Simulation summary

* Sr-Au-Zn compound SrAu10Zn2 (No. 2), Zn_i^{0}, 26 atoms per supercell: BEEF-vdW density of states within about 0.4 eV of the Fermi level 0.288 states/eV per atom
* gamma′-AlNi3 (No. 221), Mn_Al, 1 in every 8 substituted: PBEsol+DMFT largest lasting moment of a d shell in the paramagnet 3.481 μB, largest instantaneous moment of a d shell 3.663 μB